First-principles data

* reduced-density amorphous InGaZnO$_4$ (ρ = 5.53 g cm⁻³), O atom (bonded to 1 In and 2 Ga; 3.80 Å from the defect) at an O vacancy holding one H (charge -1; as H on metal; the missing O was bonded to 3 In and 1 Zn; nearest metals In at 1.7 Å, Zn at 2.0 Å, In at 2.5 Å, In at 2.7 Å and In at 2.8 Å): LAK on r2SCAN geometries (remark: such values missed their lab check; a learned potential made the glass; it may ionize in a larger cell; metals trap two of the electrons, and in HSE06 such forms are almost never as stable as charge +1) ¹⁷O quadrupolar coupling constant C_Q 5.46 MHz